We ran mBEEF on Ti₃S₂Se₄ in P3m1, trigonal (remark: doubtful: it includes the strain energy of another functional's geometry) and found that its energy of formation is -1.23 eV per atom.
When Sn₂CoFe₄ in R3̄m, rhombohedral is calculated with RPA@PBEsol (remark: doubtful: it includes the strain energy of another functional's geometry), the energy of formation is 0.05 eV per atom.